Formula; System; Functional; Monoclinic angle [degrees]; Volume per cation site [Å³]
Y/Nb co-substituted Hf₀.₅Zr₀.₅O₂ (monoclinic, P21/c) with cation fractions of 12.5% and 12.5%, respectively; zero stress, one Hf₁₂Zr₁₂Y₄Nb₄O₆₄ special quasirandom structure (SQS); r²SCAN+rVV10; 99.1; 34.90
ZrO₂ with the monoclinic P21/c structure and 3.12% cationic substitution by Si; zero stress, one Zr₃₁SiO₆₄ special quasirandom structure (SQS); r²SCAN+rVV10; 99.2; 35.02